[r²SCAN+SOC] Sn5Ge2Si5 (space group P3m1), neutral Si vacancy (site 3 of 5), 36-atom cell: density of states N(E) averaged over approximately E_F ± 0.4 eV = 0.180 states/eV per atom
[PBEsol+DMFT] CuFeSb (space group R3m), Mn substituting for Cu (8-fold site), 1 in 8: long-time d-shell moment in the paramagnet (maximum over sites) = 3.102 μ_B, largest instantaneous d-electron local moment = 3.331 μ_B
[MS-B86bl] Y4Au3Al (space group Pmm2), In replacing Au (site 1 of 3), 1 in every 12 substituted: density of states N(E) averaged over approximately E_F ± 0.4 eV = 0.802 states/eV per atom
[DFT-HSE06] Ti6In2N(10-10) slab (space group P-3m1), 20.4-Å-thick slab (remark: doubtful: it includes the strain energy of another functional's geometry): surface energy γ = 1.7 J/m²
[DFT-PBEsol] RbKMn2F6 (space group I-42m) (remark: not the ground state; doubtful): reciprocal of the direction-averaged inverse hole effective mass = 1.132 mₑ
[PET-MAD-S 1.6 (machine-learned potential)] TiTaSb (space group I4/mmm) (remark: without LO-TO splitting): maximum zone-center phonon frequency (no LO-TO splitting) = 238 cm-1
[LDA (VWN)] Pd4CuIn(110) slab (space group C2/m), 10.4-Å-thick slab (remark: doubtful: it includes the strain energy of another functional's geometry): surface energy γ = 2.0 J/m²
[DFT-r2SCAN] Sr2Te5Se (space group Cmm2) (remark: doubtful): conduction-band effective mass = 0.30 mₑ
[DFT-PBEsol] TaW4Mo(10-10) slab (space group P-3m1), 11.7-Å-thick slab: surface energy γ = 3.8 J/m²
[PET-OMat-S (machine-learned potential)] dibismuth triselenide(100) slab (space group P21/m), 7.2-Å-thick slab: surface energy γ = 0.1 J/m²
[MS1] Cd5S2SeTe2 (space group Cm), (010) surface, 8.7 Å film: EA = 3.9 eV
[TPSS] orthorhombic MnAl6, Ag replacing Mn, 1 in every 6 substituted (remark: doubtful: it includes the strain energy of another functional's geometry): substitution energy E_sub = 2.0 eV